{"compound": "Zr-site Al in amorphous Zr61Ni39", "system": "mean across local environments, one per site", "method": "r²SCAN", "remark": "not checked against measurements; a learned potential made the glass; only 2 sites gave a value; sites were chosen for an easy hop of the host's atom", "energy barrier for hopping into an adjacent Zr vacancy [eV]": 1.29}